Simulation summary

With Boltzmann equation in r2SCAN+rVV10, we obtain for CsErO2 in Pbca, orthorhombic (temperature: 300) a mean width of the phonons, as a share of their frequency, at 300 K by the Boltzmann equation in r2SCAN of 14.40 %.
Calculations on Sn3TeSe2 in Pnma, orthorhombic (temperature: 300) with r2SCAN+rVV10 yield a lattice thermal conductivity along c at 300 K by the Boltzmann equation in r2SCAN of 0.77 W/(m K).
With r2SCAN+rVV10, we obtain for AgMgAuSiTe4 in I-4 a density of 5.92 g/cm³, an energy above competing phases of 61 meV/atom and a cohesive energy of 3.22 eV/atom.
Calculations on HgZn2Sb3 in P21/c (temperature: 600, bands: hse06, carriers: holes, doping: 19) with strained cells' levels (r2SCAN, without spin-orbit coupling) yield a holes' deformation potential of 1.7 eV.
With Boltzmann equation in PET-MAD, on a structure that the potential relaxed and DFT didn't, we obtain for InMo2ReO8 in Cm, monoclinic (temperature: 300) a mean lattice thermal conductivity at 300 K by the Boltzmann equation in a learned potential of 12.92 W/(m K), a lattice thermal conductivity in its best direction at 300 K by the Boltzmann equation in a learned potential of 16.03 W/(m K), a lattice thermal conductivity in its worst direction at 300 K by the Boltzmann equation in a learned potential of 7.53 W/(m K), a ratio of the best direction's lattice thermal conductivity to the worst's at 300 K by the Boltzmann equation in a learned potential of 2.13, a mean lattice thermal conductivity with one isotope of each element at 300 K by the Boltzmann equation in a learned potential of 13.11 W/(m K) and a mean width of the phonons, as a share of their frequency, at 300 K by the Boltzmann equation in a learned potential of 0.79 %.
With r2SCAN, we obtain for ScZr2 in P63/mmc a magnetic moment of 0.0 μB per atom.
With r2SCAN, we obtain for Co3RhSn3Ge3Te6 in R-3, rhombohedral a lattice thermal conductivity along a at 300 K by the Boltzmann equation in r2SCAN of 3.39 W/(m K), a lattice thermal conductivity along b at 300 K by the Boltzmann equation in r2SCAN of 3.39 W/(m K), a lattice thermal conductivity along c at 300 K by the Boltzmann equation in r2SCAN of 3.12 W/(m K), a free path beyond which half of the heat is carried at 300 K by the Boltzmann equation in r2SCAN of 73.2 nm, a mean lattice thermal conductivity with one isotope of each element at 300 K by the Boltzmann equation in r2SCAN of 3.37 W/(m K) and a share of the heat-carrying phonons' scattering that is by four-phonon collisions at 300 K by the Boltzmann equation in r2SCAN of 6.0 %.
With r2SCAN, we obtain for BiSbTe4 in P3m1, trigonal a volume of 35 Å³ per atom.